a-HfO2 carrying 6.7 OH nm⁻², 6.7 nm⁻² of which were then replaced by F, recoil ejection of HfF4 from the surface, single trajectory, E_recoil = 11.78 eV, HfF4 with its bridging ligands kicked collectively along the outward normal, 2 Hf–O + 3 F–Hf bonds to the surface, Hf depth 1.90 Å below the top atom, cell area 1.19 nm², 0 K / r2SCAN molecular dynamics (remark: may be off, as the trajectory didn't conserve energy well; a learned potential made the glass) / m(HfF4) within the atomic spheres at t = 20.04 fs: 0.00 Bohr magnetons / m(HfF4) within the atomic spheres at t = 41.04 fs: 0.00 Bohr magnetons / m(HfF4) within the atomic spheres at t = 65.04 fs: 0.00 Bohr magnetons / m(HfF4) within the atomic spheres at t = 100.96 fs: 0.00 Bohr magnetons / m(HfF4) within the atomic spheres at t = 150.64 fs: 0.00 Bohr magnetons / m(HfF4) within the atomic spheres at t = 220.03 fs: 0.00 Bohr magnetons